Computed values

dissociation of adsorbed AlH(CH3)2 into Al(CH3)2* and H* on the Al/Sc-terminated (111) surface of Al3Sc at a Cp precoverage of 3.0 nm⁻² (supercell area of 2.03 nm²) was studied in RPBE//rev-vdW-DF2 (remark: the surface itself rearranges; may include a further rebuilding of the surface; the clean surface was searched harder than the layer; the clean surface's cell may differ in width), where its ΔE_a,app (covered − clean), with gas-phase reference states equals 0.77 eV. TiO2:Ga,Cl (rutile, 1 Ga_Ti + 1 Cl_O in 16 f.u.) (lowest-energy configuration in the search, zero-stress geometry, symmetry Cm, a ≤ b along the parent rutile axes) was studied in PBEsol (remark: the same calculation in r2SCAN+rVV10 missed its lab check; the rutile cell can't hold a distortion that may lower it; the cell is polar, so this may be a frozen ferroelectric's response; undoped rutile TiO2 comes out much too soft), where its soft phonon frequency for polarization along a equals 67 cm^-1, its frequency of the soft mode polarized along b equals 67 cm^-1, its ω_soft (E ∥ c) equals 57 cm^-1, its ratio of the soft-mode dielectric strength to the ionic permittivity along a equals 0.24, its soft-mode dielectric strength normalised to the sum over all polar phonons (E ∥ b) equals 0.24 and its Δε_soft/ε_ion along c equals 0.54. Within HSE06 on r2SCAN geometries, a Ga atom (bonded to 5 O; 3.33 Å from the defect) at an O vacancy holding one H (charge -1; as H on metal; the missing O was bonded to 1 In and 2 Ga; nearest metals Ga at 1.4 Å, Ga at 1.6 Å, In at 2.4 Å, Ga at 2.9 Å and Ga at 3.4 Å) in amorphous In-Ga-O with In:Ga = 1:5 (remark: such values missed their lab check; a learned potential made the glass; metals trap two of the electrons, and in HSE06 such forms are almost never as stable as charge +1) is found to have a gallium-71 quadrupolar coupling C_Q of -17.1 MHz. The Li_Ga–Li_i pair in GaN (gallium nitride) (charge 0, spin 1/2, about Cs symmetry, nucleus: Ga with 4 N at 1.94 to 1.95 Å, 4.36 Å from the atom with the most spin, mean of 2 alike) was studied in HSE06, where its C_Q(⁶⁹Ga) equals 3.52 MHz, its asymmetry of the EFG tensor equals 0.39, its Voronoi spin population of the atom equals 0.001 electrons, its atomic s spin population ρ_s (PAW sphere) equals -0.001 electrons, its local p-channel spin population (PAW-sphere projection) equals 0.001 electrons and its atomic d spin population ρ_d (PAW sphere) equals 0.001 electrons. Within harmonic transition-state theory on optB88-vdW//rev-vdW-DF2, the reaction Cu(Me-amd)* → Cu(CH3NC(CH3)NCH2)* + H* on Al-terminated θ-CuAl2(001) precovered with 6.2 C2H5 per nm² (1.46 nm² cell, Me-amd: N,N'-dimethylacetamidinate) (remark: the same calculation in rev-vdW-DF2 missed its lab check on clean surfaces' barriers; the layer has a lower arrangement that the search missed; the surface itself rearranges; the layer rearranges into a higher form than its reference, and a lower one may exist; may be too fast, as any rise to the separated fragments isn't counted) is found to have a log10(s_r) at 300 °C, with s_r the reactive sticking coefficient without blocking by the layer of 0.0. Within r2SCAN on HSE06 geometries, Hf on Al's site next to a vacancy of Al in theta-Al2O3 (space group C2/m) (charge -1, spin 1/2, on the Al site with 4 O at a mean 1.77 Å and the Al site with 6 O at a mean 1.93 Å, about Cs symmetry, nucleus: Al with 4 O at 1.75 to 1.80 Å, 3.13 Å from the atom with the most spin, mean of 2 alike) (remark: the isotropic part lacks core polarization) is found to have a ²⁷Al isotropic hyperfine coupling constant of -1.25 MHz and a ²⁷Al dipolar hyperfine coupling b (A_∥ = a_iso + 2b) of 0.56 MHz. Within r2SCAN on HSE06 geometries, Ti on Hf's site next to interstitial H in HfZrO4 (space group Pc) (polar orthorhombic phase, Hf and Zr in alternate (001) planes, charge -3, spin 1, about C1 symmetry) is found to have a total spin population on the H atoms of 0.02 electrons, a total spin population on the Hf atoms of 0.04 electrons, a total spin population on the O atoms of 0.23 electrons, a total spin population on the Ti atoms of 1.57 electrons and a total spin population on the Zr atoms of 0.14 electrons. The Al_B–N_B pair in h-boron nitride (space group No. 194) (at the measured lattice, charge -1, spin 1/2, about C1 symmetry, nucleus: N with 3 B at 1.43 to 1.48 Å, 1.48 Å from the atom with the most spin, the lower in isotropic coupling's size of 2 such) was studied in r2SCAN on HSE06 geometries (remark: this charge is never the stable one; a lower, rearranged state exists), where its ¹⁴N NQCC equals -0.55 MHz and its Voronoi spin population of the atom equals 0.043 electrons.